crystal, space group, system, theory, defect formation energy [eV]
W3SeF16, "P1, #1", "neutral vacant W site (VW), W-rich chemical potentials", r2SCAN meta-GGA, 4.8